Relaxed structures from a DFT study of interstitial Mo in GaAlSb2 (P-4m2)

They can include metastable forms and reference structures, such as a clean host or a free molecule. Learned potentials proposed many of the starting structures, and made any amorphous part.

A periodic cell (Al12Ga12MoSb24, charge +2, net moment 4 μB), relaxed in DD-RSH-CAM:
49
Lattice="-4.3383 -8.6766 -6.1288 4.3383 -8.6766 6.1288 -8.6766 4.3383 6.1288" pbc="T T T"
Al -6.489 -6.585 -3.077
Al -2.167 -10.946 -2.916
Al -2.128 -6.452 -2.931
Sb -6.417 -4.372 -1.611
Sb -2.151 -13.117 -1.462
Sb -6.523 -8.688 -1.502
Sb -2.169 -8.695 -1.467
Sb -2.146 -4.282 -1.47
Ga -8.613 -4.386 -0.188
Ga -4.372 -8.692 0.033
Ga -4.334 -4.361 0.038
Sb 0.071 -15.232 1.541
Sb -4.326 -10.873 1.516
Sb 0.012 -10.878 1.532
Sb -8.736 -6.519 1.512
Sb -4.358 -6.524 1.54
Sb -0.014 -6.516 1.547
Mo -10.827 -4.365 1.528
Sb -8.706 -2.226 1.483
Sb -4.336 -2.187 1.535
Sb 0.034 -2.143 1.547
Al -6.517 -10.83 2.986
Al -2.167 -10.845 3.043
Al -6.534 -6.482 3.054
Al -2.189 -6.527 3.07
Al -6.519 -2.235 3.054
Al -2.177 -2.152 3.091
Sb -6.517 -13.038 4.454
Sb -6.525 -8.689 4.521
Sb 2.099 -8.704 4.538
Sb -6.541 -0.034 4.531
Sb -2.173 -8.702 4.583
Sb -6.51 -4.359 4.603
Sb -2.154 -4.351 4.566
Ga -8.611 -8.693 6.125
Ga -4.377 -8.698 6.06
Ga -0.027 -8.707 6.136
Ga -4.318 -4.362 6.097
Ga -0.023 -4.36 6.135
Ga -8.624 -0.017 6.144
Ga -4.407 -0.035 6.082
Ga -8.641 -4.351 6.163
Sb -4.33 -6.547 7.608
Sb 0.033 -6.535 7.635
Sb -4.358 -2.189 7.618
Al -2.159 -6.572 9.118
Al -6.478 -6.537 9.153
Al -6.503 -2.184 9.164
Ga -4.397 -4.353 12.106
